Computed values

Calculations on CdPbGeS4 (space group I-4) (under biaxial strain of -1.2% in the (001) plane) with PBE yield a theoretical energy band gap of 2.08 eV.
With r²SCAN, we obtain for Cd3SeTe2 (space group C222) a volume per atom of 29.5 Å³/atom.
Calculations on Co4GeSi3 (space group R3) with MACE-MPA-0+D3(BJ) (machine-learned potential) yield a volume per atom of 10.8 Å³/atom.
Calculations on TiZrBa2O6 (space group Pmm2) with PBEsol (remark: doubtful: it includes the strain energy of another functional's geometry) yield an E_f of -3.27 eV atom⁻¹.
With MACE-MPA-0 (machine-learned potential), we obtain for Zr3Hf2O10 (space group I4/mmm) (under biaxial strain of +3% in the (001) plane) a volume per atom of 11.8 Å³/atom.
Calculations on CsAuO (space group Cmcm) with PBE (remark: without LO-TO splitting) yield a top zone-centre optical mode of 506 1/cm.
Calculations on KMgH3 (potassium magnesium hydride) (space group Pm-3m) (under biaxial strain of +0.75% in the (001) plane) with r²SCAN (remark: without LO-TO splitting) yield a top zone-centre optical mode of 1232 1/cm.
Calculations on AgCuS (silver copper sulfide) (space group Cmcm) (+3% biaxial (001) strain at constant perpendicular cell length) with PBE yield a mean NN distance of 2.366 Å, a shortest bond length from Cu to its first coordination sphere of 2.332 Å and a longest center-to-vertex distance in the Cu coordination polyhedron of 2.402 Å.